Simulation summary

Compound; Space group; System; Method; Work function [eV]
Hf2PtAl3; R-3m; (01-12) surface, terminated by a half layer of Al over Hf; DFT-r2SCAN; 4.02
In2Te; P-3m1; (0001) surface, ending in In over Te; r2SCAN+rVV10; 3.81
Mg5Rh; C2/m; (2 0 -1) surface, terminated by Mg over Mg and Rh; DFT-r2SCAN; 3.02
PrRuSn; Pnma; (100) surface, ending in Pr over Ru; DFT-r2SCAN; 2.63